Computed values

Formula, System, Theory, Remark, Result
bare Ru(0001), "N atom (bonded to 2 C and Mo, and to Ru of the surface; one of 3 alike) of intact adsorbed Mo(NMe2)4, coverage 0.99 per nm²", r2SCAN+rVV10, -, length of the shortest nitrogen–carbon bond 1.46 Å; maximum N–C bond length 1.47 Å; d(N–Mo) 2.06 Å; bond length between adsorbate N and surface Ru 2.13 Å; height h above the top non-H atom of the adsorbate-free slab 2.3 Å
clean (-111)-oriented monoclinic HfO2 surface, "N atom (in C2H6N; bonded to 2 C, and to Hf of the surface) of reacted SiMe2(NMe2)2 (split into C4H12NSi (on Hf and O) and C2H6N (on Hf)), adsorbate coverage of 0.76 per nm²", r2SCAN+rVV10, other products may be lower, length of the shortest nitrogen–carbon bond 1.45 Å; maximum N–C bond length 1.46 Å; bond length between adsorbate N and surface Hf 2.10 Å; height h above the top non-H atom of the adsorbate-free slab 0.9 Å
"SiO2 (amorphous, dried, strained and exposed Si, free OH: 1.4/nm²)", "N atom (bonded to 3 C, and to Si of the surface) of intact adsorbed NMe3, adsorbate coverage of 0.69 per nm²", r2SCAN+rVV10, "one small patch, and a learned potential made the glass; the surface is metastable, as it has a lower form", length of the shortest nitrogen–carbon bond 1.49 Å; maximum N–C bond length 1.50 Å; bond length between adsorbate N and surface Si 1.95 Å; height h above the top non-H atom of the adsorbate-free slab 0.3 Å
bare a-InGaZnO4, "N atom (bonded to 2 C and Sn, and to In of the surface) of intact adsorbed Sn(NMe2)4, adsorbate coverage of 0.86 per nm²", r2SCAN+rVV10, "one small patch, and a learned potential made the glass", length of the shortest nitrogen–carbon bond 1.47 Å; maximum N–C bond length 1.48 Å; d(N–Sn) 2.39 Å; bond length between adsorbate N and surface In 2.20 Å; height h above the top non-H atom of the adsorbate-free slab 0.7 Å
amorphous Si3N4 bearing 4.3 NH2 groups and 4.3 NH groups per square nanometer, "N atom (bonded to 2 C and Ti, and to Si of the surface) of intact adsorbed Ti(NMe2)4, adsorbate coverage of 0.86 per nm²", r2SCAN+rVV10, "one small patch, and a learned potential made the glass; the surface is metastable, as it has a lower form; partly dissociated, with a bond stretched by over 18%; a bond of the surface opens", length of the shortest nitrogen–carbon bond 1.48 Å; maximum N–C bond length 1.49 Å; d(N–Ti) 2.34 Å; bond length between adsorbate N and surface Si 1.83 Å; height h above the top non-H atom of the adsorbate-free slab 0.4 Å
"Mo(110), with half a layer of O in threefold hollows (2×1)", "N atom (in C2H6N; bonded to 2 C, and to 2 Mo of the surface) of reacted HfCp(NMe2)3 (split into C9H17HfN2 (on Mo and O) and C2H6N (on Mo)), coverage 0.89 per nm²", r2SCAN+rVV10, other products may be lower, length of the shortest nitrogen–carbon bond 1.46 Å; maximum N–C bond length 1.47 Å; shortest N(adsorbate)–Mo(surface) bond length 2.15 Å; length of the longest bond from nitrogen to surface molybdenum 2.22 Å; height h above the top non-H atom of the adsorbate-free slab 0.7 Å
bare (110) face of RuAl, "N atom (bonded to 2 C and Si) of intact adsorbed SiH3(NiPr2), adsorbate coverage of 1.00 per nm²", r2SCAN+rVV10, "at best metastable, as a reacted form is lower", length of the shortest nitrogen–carbon bond 1.45 Å; maximum N–C bond length 1.47 Å; d(N–Si) 1.73 Å; height h above the top non-H atom of the adsorbate-free slab 3.5 Å
amorphous Al2O3 with 7.2 OH per nm², "N atom (bonded to 3 C; one of 2 alike) of intact adsorbed 1,3-dimethylimidazol-2-ylidene, coverage 0.90 per nm²", r2SCAN+rVV10, "one small patch, and a learned potential made the glass; the surface is metastable, as it has a lower form", length of the shortest nitrogen–carbon bond 1.36 Å; maximum N–C bond length 1.46 Å; height h above the top non-H atom of the adsorbate-free slab 1.3 Å
gaseous bis(diethylamino)silane (SiH2(NEt2)2), "N atom (bonded to 2 C and Si; one of 2 alike), isolated molecular species", r2SCAN+rVV10, -, length of the shortest nitrogen–carbon bond 1.45 Å; maximum N–C bond length 1.46 Å; d(N–Si) 1.71 Å
(2×2)-O_fcc/Ir(111) at θ_O = 0.25, "N atom (in C6H19N3Si; bonded to 2 C and Si) of reacted SiH(NMe2)3 (rearranged), adsorbate coverage of 0.98 per nm²", r2SCAN+rVV10, other products may be lower, length of the shortest nitrogen–carbon bond 1.44 Å; maximum N–C bond length 1.46 Å; d(N–Si) 1.70 Å; height h above the top non-H atom of the adsorbate-free slab 3.4 Å
"NiSi(010) (clean surface, Pnma indexing, b = shortest axis)", "N atom (bonded to 2 C, and to Si of the surface) of intact adsorbed pyridine, adsorbate coverage of 0.89 per nm²", r2SCAN+rVV10, "the thin slab distorts; the surface is metastable, as it has a lower form", length of the shortest nitrogen–carbon bond 1.34 Å; maximum N–C bond length 1.49 Å; bond length between adsorbate N and surface Si 1.83 Å; height h above the top non-H atom of the adsorbate-free slab 1.5 Å
bare (10-10) face of GaN, "N atom (in C2H6N; bonded to 2 C, and to 2 Ga of the surface) of the adsorbed product of the step Hf(NMe2)4 → Hf(NMe2)3* + NMe2*, adsorbate coverage of 1.01 per nm²", r2SCAN+rVV10, the product may have lower forms, length of the shortest nitrogen–carbon bond 1.46 Å; maximum N–C bond length 1.47 Å; shortest N(adsorbate)–Ga(surface) bond length 2.15 Å; length of the longest bond from nitrogen to surface gallium 2.17 Å; height h above the top non-H atom of the adsorbate-free slab 1.6 Å
bare h-La2O3(0001), "N atom (in C6H18HfN3; bonded to 2 C and Hf, and to La of the surface) of the adsorbed product of the step Hf(NMe2)4 → Hf(NMe2)3* + NMe2*, adsorbate coverage of 0.83 per nm²", r2SCAN+rVV10, the product may have lower forms, length of the shortest nitrogen–carbon bond 1.45 Å; maximum N–C bond length 1.46 Å; d(N–Hf) 2.16 Å; bond length between adsorbate N and surface La 2.69 Å; height h above the top non-H atom of the adsorbate-free slab 2.1 Å
bare Rh(111) surface, "N atom (bonded to 2 C and Ta, and to Rh of the surface; one of 3 alike) of intact adsorbed Ta(NMe2)5, adsorbate coverage of 1.01 per nm²", r2SCAN+rVV10, "at best metastable, as a reacted form is lower", length of the shortest nitrogen–carbon bond 1.47 Å; maximum N–C bond length 1.48 Å; d(N–Ta) 2.28 Å; bond length between adsorbate N and surface Rh 2.17 Å; height h above the top non-H atom of the adsorbate-free slab 2.4 Å
"Si(100)-(2×1), with one OH and one H on each dimer, and every OH on the same side of the row", "N atom (in C6H19N3Sn; bonded to 2 C and Sn; one of 2 alike) of reacted Sn(NMe2)4 (split into C6H19N3Sn (with H from the slab, on Si) and C2H6N (on Si)), coverage 0.85 per nm²", r2SCAN+rVV10, other products may be lower, length of the shortest nitrogen–carbon bond 1.45 Å; maximum N–C bond length 1.46 Å; d(N–Sn) 2.04 Å; height h above the top non-H atom of the adsorbate-free slab 2.2 Å